Ruddlesden-Popper Sr3Ti2O7 with 2 La for Sr and 2 Al for Ti in 2 formula units, lowest arrangement found, stress-free, space group P21/m, the ideal Ruddlesden-Popper cell's axes a ≤ b, single domain at 0 K and fixed strain by PBEsol (remark: the same calculation in r2SCAN+rVV10 missed its lab check; its symmetry isn't settled) -> smallest principal static dielectric constant ε_s,min 19.9, intermediate principal value of the static permittivity tensor 34.2, largest principal static dielectric constant 36.4
perovskite phase of KNbO₃, (001) film at +1% biaxial strain, space group Amm2, pseudocubic axes a ≤ b, single domain at 0 K and fixed strain by PBEsol (remark: the same calculation in r2SCAN+rVV10 missed its lab check; functionals disagree over twofold along one direction; the cell is polar, so this may be a frozen ferroelectric's response) -> smallest principal static dielectric constant ε_s,min 21.4, intermediate principal value of the static permittivity tensor 31.6, largest principal static dielectric constant 380
perovskite CaZrO3, (110) film at +2% biaxial strain, space group Pnma, pseudocubic axes a ≤ b, single domain at 0 K and fixed strain by LDA (remark: not checked against measurements) -> smallest principal static dielectric constant ε_s,min 28.2, intermediate principal value of the static permittivity tensor 29.5, largest principal static dielectric constant 85.1
perovskite SrTiO3 with 3 Ba for Sr in 4 formula units, lowest arrangement found, (110) film at -2% biaxial strain, space group Pmm2, pseudocubic axes a ≤ b, single domain at 0 K and fixed strain by PBEsol (remark: the same calculation in r2SCAN+rVV10 missed its lab check; for one orientation of the dopants; the cell is polar, so this may be a frozen ferroelectric's response; omits the quantum motion that keeps real SrTiO3 non-polar) -> smallest principal static dielectric constant ε_s,min 51.9, intermediate principal value of the static permittivity tensor 66.6, largest principal static dielectric constant 161
perovskite phase of SrTiO₃, (111) film clamped to the lattice of SrMoO3, space group P1, pseudocubic axes a ≤ b ≤ c, single domain at 0 K and fixed strain by LDA (remark: the same calculation in r2SCAN+rVV10 missed its lab check; a very soft mode makes the permittivity uncertain normal to the film; functionals disagree over twofold along one direction; functionals give different space groups; the cell is polar, so this may be a frozen ferroelectric's response; omits the quantum motion that keeps real SrTiO3 non-polar) -> smallest principal static dielectric constant ε_s,min 169, intermediate principal value of the static permittivity tensor 298, largest principal static dielectric constant 1090
rutile TiO₂ with 2 Al_Ti and 1 V_O per 8-f.u. cell, minimum-energy arrangement among those tried, cell and ions relaxed to zero stress, Cm, a ≤ b along the undistorted rutile axes, single-domain state, fixed cell, 0 K by LDA (remark: the same calculation in r2SCAN+rVV10 missed its lab check; a lower form of the rutile cell exists; undoped rutile TiO2 comes out much too soft) -> smallest principal static dielectric constant ε_s,min 27.8, intermediate principal value of the static permittivity tensor 34.5, largest principal static dielectric constant 67.5
anatase TiO₂ supercell of 8 formula units containing 1 substitutional Mg (Ti site) and 1 interstitial Mg, lowest-energy arrangement identified, zero stress, space group P1, ideal anatase setting with a ≤ b, monodomain, clamped (constant-strain) response at 0 K by LDA (remark: the same calculation in r2SCAN+rVV10 missed its lab check; the cell is polar, so this may be a frozen ferroelectric's response) -> smallest principal static dielectric constant ε_s,min 21.6, intermediate principal value of the static permittivity tensor 42.3, largest principal static dielectric constant 59.4
rutile-phase TiO₂, epitaxial (111) film retaining 25% of the pseudomorphic strain on RuO₂, space group C2/m, indexed on the ideal rutile cell with a ≤ b, monodomain, fixed strain, T = 0 K by r2SCAN+rVV10 with PBEsol's Born charges and ε∞ (remark: this method missed its lab check; its symmetry isn't settled; undoped rutile TiO2 comes out much too soft) -> smallest principal static dielectric constant ε_s,min 168, intermediate principal value of the static permittivity tensor 296, largest principal static dielectric constant 401
Si-alloyed anatase TiO₂ with 2 Si on the Ti sublattice per 8 formula units, one special quasirandom structure, unstressed, C2/m, a ≤ b in the ideal anatase setting, single-domain constant-strain response at 0 K by PBEsol (remark: the same calculation in r2SCAN+rVV10 missed its lab check) -> smallest principal static dielectric constant ε_s,min 22.8, intermediate principal value of the static permittivity tensor 34.2, largest principal static dielectric constant 35.7
4-formula-unit SrTiO₃ perovskite supercell with 1 C substituted for Ti, stress-free, space group P1, pseudocubic axes a ≤ b ≤ c, single domain at 0 K and fixed strain by r2SCAN+rVV10 with PBEsol's Born charges and ε∞ (remark: this method missed its lab check; the cell is polar, so this may be a frozen ferroelectric's response; omits the quantum motion that keeps real SrTiO3 non-polar) -> smallest principal static dielectric constant ε_s,min 32.7, intermediate principal value of the static permittivity tensor 51.5, largest principal static dielectric constant 72.8
rutile-phase TiO₂, (111)-oriented film under -0.5% biaxial strain, space group C2/m, axes of the ideal rutile cell with a ≤ b, single domain, 0 K, constant strain by PBEsol (remark: the same calculation in r2SCAN+rVV10 missed its lab check; functionals disagree over twofold along one direction; its symmetry isn't settled; undoped rutile TiO2 comes out much too soft) -> smallest principal static dielectric constant ε_s,min 263, intermediate principal value of the static permittivity tensor 299, largest principal static dielectric constant 760
perovskite CaTiO3 with 2 interstitial H and 1 Ca vacancy in 8 formula units, lowest arrangement found, stress-free, space group P1, pseudocubic axes a ≤ b ≤ c, single domain at 0 K and fixed strain by PBEsol (remark: the same calculation in r2SCAN+rVV10 missed its lab check; the cell is polar, so this may be a frozen ferroelectric's response; r2SCAN+rVV10 overestimates undoped CaTiO3's permittivity) -> smallest principal static dielectric constant ε_s,min 39.7, intermediate principal value of the static permittivity tensor 91.2, largest principal static dielectric constant 165
TiO₂ in the rutile structure with Pb on 1 of the Ti sites and F on 2 of the O sites in 8 formula units, minimum-energy arrangement among those tried, cell and ions relaxed to zero stress, Imm2, a ≤ b along the undistorted rutile axes, single-domain state, fixed cell, 0 K by LDA (remark: the same calculation in r2SCAN+rVV10 missed its lab check; undoped rutile TiO2 comes out much too soft) -> smallest principal static dielectric constant ε_s,min 14.6, intermediate principal value of the static permittivity tensor 32.1, largest principal static dielectric constant 48.9
Y-substituted rutile TiO₂ with interstitial hydrogen (16-f.u. supercell, 1 Y_Ti, 1 H_i), energetically most favorable arrangement found, no external stress, P1 space group, axes of the rutile parent cell with a ≤ b, single-domain fixed-cell response at 0 K by LDA (remark: the same calculation in r2SCAN+rVV10 missed its lab check; the rutile cell can't hold a distortion that may lower it; the cell is polar, so this may be a frozen ferroelectric's response; undoped rutile TiO2 comes out much too soft) -> smallest principal static dielectric constant ε_s,min 135, intermediate principal value of the static permittivity tensor 170, largest principal static dielectric constant 254
TiO₂ (anatase, 8 f.u.) with 4 of the Ti sites occupied by In and 2 of the O sites vacant, lowest-energy config. found, stress = 0, SG C2/m, ideal anatase axes, a ≤ b, single domain, const. strain, T = 0 K by r2SCAN+rVV10 with PBEsol's Born charges and ε∞ (remark: this method missed its lab check; the anatase cell is partly reconstructed) -> smallest principal static dielectric constant ε_s,min 10.9, intermediate principal value of the static permittivity tensor 11.5, largest principal static dielectric constant 18.6
perovskite SrHfO3 with 2 Ba for Sr in 8 formula units, one quasi-random cell, stress-free, space group P21/m, pseudocubic axes a ≤ b ≤ c, single domain at 0 K and fixed strain by PBEsol (remark: the same calculation in r2SCAN+rVV10 missed its lab check) -> smallest principal static dielectric constant ε_s,min 29.0, intermediate principal value of the static permittivity tensor 34.1, largest principal static dielectric constant 37.0
perovskite SrTiO3 with 1 La for Sr and 1 N for O in 4 formula units, lowest arrangement found, stress-free, space group P1, pseudocubic axes a ≤ b ≤ c, single domain at 0 K and fixed strain by PBEsol (remark: the same calculation in r2SCAN+rVV10 missed its lab check; the cell is polar, so this may be a frozen ferroelectric's response; omits the quantum motion that keeps real SrTiO3 non-polar) -> smallest principal static dielectric constant ε_s,min 120, intermediate principal value of the static permittivity tensor 189, largest principal static dielectric constant 266
superlattice of alternating (110) layers of perovskite SrTiO₃ and CaZrO₃, 1 and 1 cation planes in turn, stress-free, space group Ccc2, pseudocubic axes a ≤ b, single domain at 0 K and fixed strain by PBEsol (remark: the same calculation in r2SCAN+rVV10 missed its lab check; the cell is polar, so this may be a frozen ferroelectric's response; omits the quantum motion that keeps real SrTiO3 non-polar) -> smallest principal static dielectric constant ε_s,min 24.7, intermediate principal value of the static permittivity tensor 48.4, largest principal static dielectric constant 54.7
perovskite SrTiO3 with 1 Hf for Ti in 4 formula units, (110) film at 0% biaxial strain, space group P1, pseudocubic axes a ≤ b, single domain at 0 K and fixed strain by LDA (remark: the same calculation in r2SCAN+rVV10 missed its lab check; a very soft mode makes the permittivity uncertain normal to the film; for one orientation of the dopants; the cell is polar, so this may be a frozen ferroelectric's response; omits the quantum motion that keeps real SrTiO3 non-polar) -> smallest principal static dielectric constant ε_s,min 71.0, intermediate principal value of the static permittivity tensor 151, largest principal static dielectric constant 165
a (110) superlattice of perovskite SrTiO3 and LaScO3, 1 and 1 cation planes in turn, stress-free, space group P21, pseudocubic axes a ≤ b, single domain at 0 K and fixed strain by PBEsol (remark: the same calculation in r2SCAN+rVV10 missed its lab check; the cell is polar, so this may be a frozen ferroelectric's response; omits the quantum motion that keeps real SrTiO3 non-polar) -> smallest principal static dielectric constant ε_s,min 33.5, intermediate principal value of the static permittivity tensor 43.4, largest principal static dielectric constant 56.2
anatase TiO2 with 2 Sb for Ti and 2 N for O in 8 formula units, lowest arrangement found, stress-free, space group Pmm2, the ideal anatase cell's axes a ≤ b, single domain at 0 K and fixed strain by LDA (remark: the same calculation in r2SCAN+rVV10 missed its lab check; functionals disagree over twofold along one direction; functionals disagree on whether it's polar; the cell is polar, so this may be a frozen ferroelectric's response) -> smallest principal static dielectric constant ε_s,min 20.2, intermediate principal value of the static permittivity tensor 40.7, largest principal static dielectric constant 70.6
perovskite-type SrHfO₃ in which aluminum replaces 1 of the hafnium atoms and fluorine replaces 1 of the oxygen atoms in 8 formula units, minimum-energy configuration among those sampled, fully optimized, P1 symmetry, a ≤ b ≤ c in pseudocubic notation, monodomain, clamped-cell response at 0 K by r2SCAN+rVV10 with PBEsol's Born charges and ε∞ (remark: this method missed its lab check) -> smallest principal static dielectric constant ε_s,min 22.9, intermediate principal value of the static permittivity tensor 24.8, largest principal static dielectric constant 36.4
8-formula-unit SrZrO₃ perovskite supercell with 6 Ba substituted for Sr, single stress-free SQS, space group P21/m, pseudocubic axes a ≤ b ≤ c, single-domain response at 0 K and constant strain by PBEsol (remark: the same calculation in r2SCAN+rVV10 missed its lab check) -> smallest principal static dielectric constant ε_s,min 43.8, intermediate principal value of the static permittivity tensor 54.6, largest principal static dielectric constant 57.0
perovskite phase of PbTiO₃, (001) film at +1% biaxial strain, space group Amm2, pseudocubic axes a ≤ b, single domain at 0 K and fixed strain by r2SCAN+rVV10 with PBEsol's Born charges and ε∞ (remark: this method missed its lab check; the cell is polar, so this may be a frozen ferroelectric's response) -> smallest principal static dielectric constant ε_s,min 29.2, intermediate principal value of the static permittivity tensor 181, largest principal static dielectric constant 464